{"compound": "Hg2ZnSe3(010)", "space_group": "Cc", "system": "terminated by Se over HgZnSe", "method": "r2SCAN+rVV10", "mean in-plane tensile surface stress [N/m]": 0.5}
{"compound": "Rb2NaHoF6", "space_group": "I4/m", "system": "substitutional oxygen impurity at the fluorine site, Wyck. 4e, frac. coords [0, 0, 0.26]", "method": "r2SCAN with HSE06 band edges", "luminescence band width at 300 K for capture of a hole by the defect with charge -1 [eV]": 0.80}
{"compound": "C7H14ClN10NdO6", "space_group": "P-1", "system": "missing hydrogen atom, site multiplicity 2, Wyckoff letter i, coordinates 0.48, 0.34, 0.74", "method": "r2SCAN+rVV10 with HSE06 band edges", "remark": "further charges may be stable", "number of unpaired electrons in the 0 charge state": 1, "number of unpaired electrons in the -1 charge state": 0.00}
{"compound": "BaMg2(BO3)2(001)", "space_group": "P-1", "system": "terminated by a half-occupied layer of Ba over O, from the bulk band edges", "method": "r2SCAN", "valence band maximum below the vacuum level [eV]": 4.27}
{"compound": "MgCr6P4(10-10)", "space_group": "P-6m2", "system": "terminated by Cr over 2 P and, on the other side, terminated by Mg over 2 Cr", "method": "r2SCAN", "mean specific surface energy [J m-2]": 1.60, "half the trace of the mean surface stress tensor (tensile positive) [N/m]": -0.3}
{"compound": "K2Zn(H2P2O7)2·2H2O", "space_group": "P-1", "system": "Zn on K's site", "method": "r2SCAN with HSE06 band edges", "no-phonon line energy for hole trapping by the defect in charge state 0 [eV]": 4.24, "lattice relaxation energy for hole capture by the 0 charge state [eV]": 1.94, "emission peak energy for radiative hole capture in charge state 0 [eV]": 2.30, "luminescence band width at 300 K for capture of a hole by the defect with charge 0 [eV]": 0.88}
{"compound": "Sc2SbS", "space_group": "Pnma", "system": "sulfur interstitial migration, path: the easiest", "method": "r2SCAN on a learned potential's paths", "diffusion energy barrier [eV]": 0.90}
{"compound": "chalcopyrite BeSiP2", "system": "silicon on the beryllium site", "method": "r2SCAN with HSE06 band edges", "remark": "further charges may be stable", "number of unpaired electrons in the +2 charge state": 0.00, "number of unpaired electrons in the +1 charge state": 1}
{"compound": "In2ZrNb2S6", "space_group": "R32", "method": "r2SCAN+rVV10", "monolayer strain on release from the crystal [%]": 0.0, "interlayer distance in the bulk crystal [angstrom]": 8.09, "shortest interlayer contact [angstrom]": 3.51}
{"compound": "Cr3Si", "space_group": "Pm-3n", "system": "chromium–silicon anti-site defect pair, charge: 0", "method": "r2SCAN", "site-exchange energy for two neighboring atoms [eV]": 2.66}
{"compound": "α-Gd2Si2O7(010)", "system": "terminated by O (out of 3 O) over O, 2 O (out of 3 O) and Si", "method": "r2SCAN", "shift of the outer O atoms toward the vacuum, relative to the slab midplane [angstrom]": -0.70}
{"compound": "Cu5O4(PO4)2", "space_group": "P-1", "system": "(100) surface, ending in O (out of 3 O) over O, half a plane of P, 2 O (out of 3 O) and O, from the bulk band edges", "method": "r2SCAN", "electron affinity χ [eV]": 8.39}
{"compound": "BN", "system": "hydrogen interstitial migration, zinc-blende, q = -1", "method": "HSE06", "remark": "this method missed its lab check", "migration barrier in all three dimensions [eV]": 1.37}
{"compound": "Sr2Pt2Ge", "space_group": "Fdd2", "system": "(100) surface, ending in half a plane of Ge over Sr", "method": "r2SCAN", "E_vac − EF [eV]": 2.96}
{"compound": "ordered Mg0.25Hg0.5Cd0.25S(102)", "space_group": "I-42m", "system": "terminated by MgHg2CdS4 over MgHg2CdS4, from the bulk band edges", "method": "HSE06", "valence band maximum below the vacuum level [eV]": 6.48}
{"compound": "B2 VRu", "system": "neutral missing ruthenium atom, ruthenium chemical potential at its upper limit", "method": "r2SCAN", "defect formation energy [eV]": 1.78}